a Ti₄MoN₄(100) slab (I4/m, no. 87) (6.6-Å-thick slab) was studied in HISS, where its work function equals 2.75 eV.
a BaMgAuZn(112̄0) slab (R3m, no. 160) (9.4-Å-thick slab) was studied in rev-vdW-DF2, where its work function equals 3.27 eV.
a Ru₂PtNiAl₄(110) slab (P4mm, no. 99) (6.4-Å-thick slab) was studied in r2SCAN, where its work function equals 4.84 eV.
Within PBEsol, an Au₅Zn₄Ge(101) slab (P4/mmm, no. 123) (12.5-Å-thick slab) is found to have a work function of 4.56 eV.